DFT results

compound  space group  theory  result
hexagonal LaPdP  P63/mmc  DFT-PBEsol  λ⟨ω²⟩ 65 meV²; logarithmic average phonon frequency ω_log 13.9 meV; superconducting thermodynamic critical field B_c at T = 0 K 0 mT
PaPt3  P63/mmc  DFT-PBEsol  λ⟨ω²⟩ 35 meV²; logarithmic average phonon frequency ω_log 10.2 meV
orthorhombic PdAu2  Immm  DFT-r2SCAN  λ⟨ω²⟩ 16 meV²; α²F-weighted log-average phonon energy from r2SCAN 11.5 meV
orthorhombic CaAu  Cmcm  DFT-PBEsol  λ⟨ω²⟩ 51 meV²; logarithmic average phonon frequency ω_log 9.0 meV